Simulation summary

Compound	Symmetry	System	Theory	Remark	Result
AgGaSiSe4	I-4	V on Ga's site	r2SCAN+rVV10 with HSE06 band edges	-	unpaired electrons (charge +1) 1; unpaired electrons (charge 0) 2; unpaired electrons (charge -1) 3
alpha-Fe2O3(01-12)	-	top layer O, then Fe	r2SCAN+U	-	filled surface states above valence top 0.18 eV; tensile surface stress averaged over directions 0.4 N/m
LiGaW2O8	P2/c	F_O, 4g position, fractional coordinates 0.37, 0.38, 0.43, growth environment where the defect forms most readily	r2SCAN with HSE06 band edges	-	formation energy with Fermi level in mid gap -0.18 eV
SrCa3Ge2	Pmc2_1	V_Ca, 2b site (0.5, 0.18, 0.67), under growth conditions most favorable to the defect	r2SCAN with HSE06 band edges	further charges may be stable	formation energy with Fermi level in mid gap 1.29 eV
Ni2Sc2O7	Fd-3m	V_Ni	r2SCAN with HSE06 band edges	-	unpaired electrons (charge +4) 0.00; unpaired electrons (charge +2) 0.00; unpaired electrons (charge +1) 1; unpaired electrons (charge 0) 0.00; unpaired electrons (charge -1) 1
NbOI2(100)	C2	top layer I, then I and Nb2O2	r2SCAN+rVV10	-	cleavage energy 17.0 meV/Å²; tensile surface stress averaged over directions 0.1 N/m
Li3Zn2SbO6	C2/m	Er on Li's site, site 4g at 0 0.33 0, in the growth that favours it most	r2SCAN with HSE06 band edges	-	formation energy with Fermi level at valence band top (charge +2) -4.22 eV; formation energy with Fermi level at valence band top (charge 0) 3.70 eV
CaLaPt	F-43m	-	r²SCAN	-	theoretical band gap 0.0 eV
SrIrTeO6(0001)	P312	top layer a half layer of Sr, then 3 O	r²SCAN	-	tensile surface stress averaged over directions -1.0 N/m
IrY0.767Al0.233	Pm-3m	random-alloy phase	r²SCAN	-	mean nearest neighbour distances (Ir–Al) 2.77 Å; mean nearest neighbour distances (Ir–Y) 2.92 Å
KTP-type KGeO(PO4)	-	Ga_Ge, Wyckoff position 4a (0.13, 0.5, 0.56)	r2SCAN with HSE06 band edges	-	unpaired electrons (charge +1) 0.00; unpaired electrons (charge 0) 1; unpaired electrons (charge -1) 0.00
PbTe2(111)	Pa-3	top layer a half layer of Pb, then Te, from the bulk band edges	r2SCAN+rVV10	-	electron affinity 3.2 eV
Ag(NH3)Br(010)	P2_1/m	top layer H, then AgNHBr, from the bulk band edges	HSE	-	ionization energy 6.1 eV
SrVHTeO6	P21/c	(001) surface, ending in O over O and Sr, from the bulk band edges	r²SCAN	-	ionization energy 7.1 eV
Sr3Al2As4	C2/c	C_As, 8f (0.16, 0.08, 0.57)	r2SCAN+rVV10 with HSE06 band edges	further charges may be stable	transition level above valence band (0/-1) 0.19 eV; transition level below conduction band (0/-1) 1.59 eV
alpha-PbO2-type GeO2	Pbcn	interstitial O	DD-RSH-CAM	further charges may be stable	transition level above valence band (+1/0) 2.26 eV; transition level below conduction band (+1/0) 2.99 eV
BaSi2P2	P4_2mc	Se_P	DD-RSH-CAM	-	transition level above valence band (+1/0) 1.28 eV; transition level below conduction band (+1/0) 0.04 eV
BaSc2Si3O10	P2_1/m	N_O, Wyckoff 4f, x = 0.46, y = 0.14, z = 0.17	r2SCAN with HSE06 band edges	further charges may be stable	transition level above valence band (0/-1) 2.50 eV; transition level below conduction band (0/-1) 4.34 eV
Y2AgCuO4(10-10)	P-6m2	top layer CuO2, then 2 Y, from the bulk band edges	HSE	-	ionization energy 5.7 eV
ZnS0.622Te0.378	F-43m	random-alloy phase	r2SCAN+rVV10	-	mixing energy 50.9 meV/atom; interaction parameter 0.433 eV per shared site; density 4.96 g/cm³; volume above Vegard's law -0.2 %
ilmenite-type MgTiO3	-	Al_Mg	HSE	further charges may be stable	transition level above valence band (+1/0) 4.43 eV; transition level below conduction band (+1/0) 0.88 eV
Li2Nd2Ge3	Cmcm	(010) surface, ending in Nd over 2 Ge	r²SCAN	-	work function 2.4 eV
Gd2NiO4(103)	I4/mmm	top layer a half layer of O, then O and Gd, from the bulk band edges	r2SCAN+U	-	ionization energy 4.5 eV
SrMgCoF6(10-10)	P-31c	top layer Co (out of MgCo), then a half layer of F, a half layer of F, Mg (out of MgCo) and Sr2F4	r2SCAN+U	-	moment within spheres of topmost atoms (Co) 2.50 μB